First-principles data

formula, symmetry, system, method, remark, result
intermediate in the aqueous cleavage of the Si-Si bond of Si(OH)F2-SiH3 (a cluster model of silicon) by OH⁻, -, "3 further explicit waters, etchant at 1 mol/L, associative path; at this point: adduct", B3LYP-D4/C-PCM, -, Si(central)–Si(leaving) bond length 2.350 Å
an adatom of Br on free-standing monolayer 2H-WSe2, -, -, dielectric-dependent range-separated hybrid r2SCAN, a charge is only barely stable, equilibrium charge state at midgap -1 e; upper end of the range of stable charges 1 e; lowest accessible stable charge state q -1 e
Rh, Fm-3m, "freestanding (111) thin film (t = 3.08 nm), 14 monolayers", DFT (r2SCAN), "magnetic here, unlike the bulk, perhaps spuriously", geometry-optimised interlayer separation (layers 1 and 2 from the top) 2.156 Å; geometry-optimised interlayer separation (layers 2 and 3 from the top) 2.180 Å; geometry-optimised interlayer separation (layers 3 and 4 from the top) 2.205 Å
gas-phase reaction Ni(dmap)2 → NiH(dmap) + CH3N(CH3)CH2C(CH3)O, -, dmap: 1-dimethylamino-2-propoxide, ωB97M-V, this method missed its lab check on main-group barriers; the saddle lies below the separated products; spin-contaminated; a ground state's spin is unsure; the products need a change of spin, "activation enthalpy ΔH‡ at 298 K, one step 165.4 kJ mol⁻¹; activation entropy at 298 K and 1 bar (one step) 11 J/(mol K)"
nitrogen substituting for oxygen in amorphous InGaZnO4 generated with a cooling rate of 3 K/ps, -, mean value over the sites, DD-PBE0, "a learned potential made the glass; not checked against measurements, and a related check on crystals missed", "energy of the oxygen vacancy filling reaction with half a molecule of N2 (defect charge 0 unfilled and -1 filled, Fermi level at the conduction band minimum, negative if favoured) -0.33 eV; energy of the oxygen vacancy filling reaction with half a molecule of N2 (defect charge +2 unfilled and -1 filled, Fermi level at the conduction band minimum, negative if favoured) -1.42 eV"
gas-phase silylation Cu(hfac)(vtms) + SiH4 → Cu(SiH3)(vtms) + Hhfac, -, "Hhfac: hexafluoroacetylacetone (enol), hfac: hexafluoroacetylacetonate, vtms: vinyltrimethylsilane, SiC5H12", ωB97M-V//ωB97X-D3(BJ), not checked against measurements; the saddle lies below the separated products, singlet TS enthalpy relative to isolated reactants (T = 298 K) 137.5 kJ mol⁻¹
In-substituted wurtzite GaN (8.33% cation-site substitution), -, "zero external stress, random alloy modelled by one Ga44In4N48 SQS", DFT (PBEsol), not checked against measurements, a-axis lattice parameter 3.212 Å; c-axis length 5.228 Å
wurtzite Al0.67Sc0.33N doped with Mg on 6.25% of cation sites and charge-compensated by vacancies on 2.08% of the N sites, -, "stress-free, one Al29Sc16Mg3N47 SQS, homogeneous ferroelectric reversal along the path through the layered-hexagonal nonpolar reference", DFT (LDA), -, spontaneous polarization P_s (half the switched charge along c) 100.3 μC cm⁻²
gas-phase dissociation SMe → H2CS + H, -, parent molecule: methanethiyl radical, ωB97M-V//ωB97X-D3(BJ), not checked against measurements, dissociation energy at 0 K 2.23 eV
RP Ba3Hf2O7, -, "cell and ions fully relaxed at 0 GPa, I4/mmm, Ruddlesden-Popper prototype axes ordered a ≤ b", DFT (PBEsol), the same calculation in r2SCAN+rVV10 missed its lab check, soft-mode frequency along the a axis 99 cm⁻¹; b-axis soft-mode frequency 99 cm⁻¹; soft-mode frequency along the c axis 121 cm⁻¹; relative weight of the soft mode in the phonon part of the permittivity (E ∥ a) 0.26; fraction of the b-axis ionic permittivity due to the soft mode 0.26; soft-mode share of the c-axis lattice permittivity 0.27
clean molybdenum (110) surface, -, "reaction SiMe3(NHSiMe3) → hmds* + H* (by N-H scission; SiMe3(NHSiMe3) = hexamethyldisilazane), surface cell area 1.12 nm², p = 10 Pa", transition-state theory on optB88-vdW//r2SCAN+rVV10, r2SCAN+rVV10 missed its lab check on sticking probabilities; with estimated vibrations, "log k (base 10, k in s⁻¹) for the surface reaction from the adsorbed state at 250 °C 6.7"
Ti at the Cu(111)/TiN(111) coincidence interface with N-terminated TiN, -, "area per solute 0.66 nm², supercell with 4:3 surface cells, rotation angle 30°, in-plane strains in TiN of -2.4% and -2.4%", RPBE, "the same calculation in r2SCAN missed its lab check; an idealized interface, with no sites tried inside the TiN; the two sides sheared, so it depends on the coverage", "Rice-Wang change in work of separation per solute atom, solute on the TiN fracture surface (negative if embrittling) -0.77 eV"
hydroxylated (0001) surface of α-Al2O3 with a bridging OH density of 15.3 nm⁻², -, "reaction O-AlMe(OiPr)* + H2O → O-Al(OH)(OiPr)* + CH4 (co-reactant's ligand exchange; following O-H* + AlMe2(OiPr) → O-AlMe(OiPr)* + CH4; the grafted Al is bonded to one O and one OH of the surface), surface supercell of 1.37 nm²", transition-state theory on rev-vdW-DF2//r2SCAN+rVV10, r2SCAN+rVV10 missed its lab check on barriers, "common logarithm of the barrier-crossing frequency per free site, in s⁻¹, from the gas at 1 Torr and 100 °C 1.7; common logarithm of the barrier-crossing frequency per free site, in s⁻¹, from the gas at 1 Torr and 200 °C 1.7; common logarithm of the barrier-crossing frequency per free site, in s⁻¹, from the gas at 1 Torr and 300 °C 1.7; common logarithm of the barrier-crossing frequency per free site, in s⁻¹, from the gas at 1 Torr and 400 °C 1.7; log10(k/s⁻¹) from the adsorbed state at 100 °C 3.2; log10(k/s⁻¹) from the adsorbed state at 200 °C 5.1"
the reaction RuCl2* → RuCl* + Cl* on Ru(0001), -, -, rev-vdW-DF2, -, "d_TS(Ru-Cl), breaking bond 3.02 Å; imaginary frequency of the transition state (magnitude, rigid slab) 89 cm⁻¹; net Bader charge of the adsorbate at the transition state -0.67 e; ZPE correction to the forward barrier -0.01 eV"
gas-phase reaction SeCl2 → SeCl + Cl, -, -, ωB97M-V//PBE0-D3(BJ), -, enthalpy of bond dissociation at 298 K 242.2 kJ mol⁻¹; ΔG_r at 298 K and 1 bar 208 kJ mol⁻¹; ΔG_r at 500 K and 1 bar 184 kJ mol⁻¹; ΔG_r at 700 K and 1 bar 160 kJ mol⁻¹
β-Si3N4, P6_3/m, "Nb on the Si site (NbSi), total magnetic moment 2 μB for q = -1 and 1 μB for q = -2", DFT (r2SCAN), such energies were too low in their lab check, "vertical optical ionization energy, electron to the conduction band, initial charge state -2 1.73 eV; vertical PL energy, valence band hole captured by the defect at q = -2 3.26 eV"